## hexagonal Al5C3N (No. 186)
r²SCAN+SOC results
remark: The undoped crystal's own electrons and holes change the coefficient by 10 μV/K or more up to 10¹⁸ per cm³ at 900 K, and the second set's often at heavier doping and lower temperature too. Those values hang on the gap, and on giving electrons and holes the same relaxation time. r2SCAN usually makes a gap too narrow. HSE06 gives these bands a gap of 1.62 eV
ni(600 K): 2.7e+15 cm⁻³
ni(900 K): 1.9e+17 cm⁻³